Th(OH)₂F₂ in P4₂/mbc, No. 135 by r²SCAN -> formation energy from the elements -2.8 eV atom⁻¹
Ga₃SbS₆ in R3, No. 146 by r²SCAN+rVV10 -> formation energy from the elements -0.6 eV atom⁻¹
ordered Ba₀.₂₅Ca₀.₇₅O₂ in P2/c, No. 13 by r²SCAN -> formation energy from the elements -2.1 eV atom⁻¹
Ti₃NbN₄ in I4/mmm, No. 139 by r²SCAN -> formation energy from the elements -1.7 eV atom⁻¹